DFT results

crystal & space group & method & result \\
\hline
Ta$_4$Nb$_5$Pd$_2$ & #2 & r2SCAN & shortest Nb–Nb bond length 2.79 Å; shortest Pd–Pd bond length 2.79 Å; shortest Ta–Ta bond length 2.79 Å \\
LaVSi & #129 & r2SCAN & nearest-neighbour V–Si distance 2.52 Å; nearest-neighbour La–Si distance 3.06 Å \\